Ta5VC6 (space group P-3m1), +3% uniaxial strain along [11-20]; PBE; ⟨ε⊥⟩ -0.713 %
Al2BiScO6 (space group No. 146), uniaxial strain ε = -1.6% along [1-100]; PBE; ⟨ε⊥⟩ 0.478 %
Ge3Si (space group P3m1), -1.5% uniaxial strain along [0001]; PBEsol; ⟨ε⊥⟩ 0.219 %
PtCo3SnS2 (space group R-3m), +0.8% uniaxial strain along [0001]; PBEsol; ⟨ε⊥⟩ -0.247 %
MnCoO3 (space group No. 148), uniaxial strain ε = -1.5% along [0001]; PBEsol; ⟨ε⊥⟩ 0.484 %
LuYLa2O6 (space group No. 156), uniaxial strain ε = +1% along [0001]; PBE; ⟨ε⊥⟩ -0.224 %
Ga2YLaO6 (space group No. 155), uniaxial strain ε = +1% along [0001]; PBEsol; ⟨ε⊥⟩ -0.219 %
MgZnO2 (space group P-3m1), +2.4% uniaxial strain along [11-20]; r²SCAN; ⟨ε⊥⟩ -0.575 %
ordered MgSe0.75Te0.25 (space group No. 156), uniaxial strain ε = +0.8% along [1-100]; PBEsol; ⟨ε⊥⟩ -0.291 %
Al2YLaO6 (space group No. 123), uniaxial strain ε = -1.6% along [001]; PBEsol; ⟨ε⊥⟩ 0.413 %
ordered CdSe0.5Te0.5 (space group No. 156), uniaxial strain ε = -3% along [1-100]; PBEsol; ⟨ε⊥⟩ 1.057 %
ordered W0.75Mo0.25O3 (space group No. 123), uniaxial strain ε = -1% along [001]; PBEsol; ⟨ε⊥⟩ 0.073 %
ZrNbSi2O8 (space group No. 119), uniaxial strain ε = +2.4% along [001]; PBEsol; ⟨ε⊥⟩ -0.780 %
KLiTa2O6 (space group R3), +2% uniaxial strain along [0001]; PBEsol; ⟨ε⊥⟩ -0.348 %
Ti4MoC5 (space group R-3m), +0.5% uniaxial strain along [0001]; PBE; ⟨ε⊥⟩ -0.111 %
WC-type niobium nitride, uniaxial strain ε = +0.5% along [0001]; LDA; ⟨ε⊥⟩ -0.092 %